Task: estimate the PBEsol on HSE06 geometries result for substitutional indium in diamond (C) (charge state +1, S = 1, approximately C_3v symmetry) (remark: such values missed their lab check; not corrected for spin contamination).
Answer: electron spin dipole-dipole part of the fine-structure parameter D 1343 MHz and magnitude of the transverse zero-field splitting from dipolar spin-spin coupling alone 0.00 MHz

Q: What does DD-PBE0 on HSE06 geometries give for the scandium–carbon complex (Sc_Hf–C_O) in m-HfO2 (q = +1, S = 1, 3-coordinate O site, mean O–Hf distance 2.08 Å, near-C1 symmetry) (remark: such values missed their lab check; the ground state is unsure; not corrected for spin contamination)?
A: The electron spin dipole-dipole part of the fine-structure parameter D is 16189 MHz and the magnitude of the transverse zero-field splitting from dipolar spin-spin coupling alone is 167 MHz.

Q: What does r2SCAN on HSE06 geometries give for the zinc–carbon complex (Zn_Al–C_O) in α-Al2O3 (q = -1, S = 1, approximate C1 symmetry) (remark: such values missed their lab check; not corrected for spin contamination)?
A: The electron spin dipole-dipole part of the fine-structure parameter D is 20918 MHz and the magnitude of the transverse zero-field splitting from dipolar spin-spin coupling alone is 244 MHz.

Task: estimate the HSE06 result for the phosphorus–magnesium complex (P_C–Mg_Si) in 4H-SiC (4H, charge +2, S = 3/2, quasi-cubic C and Si sites, approx. C_3v symmetry) (remark: such values missed their lab check; not corrected for spin contamination).
Answer: electron spin dipole-dipole part of the fine-structure parameter D 604 MHz and magnitude of the transverse zero-field splitting from dipolar spin-spin coupling alone 0.00 MHz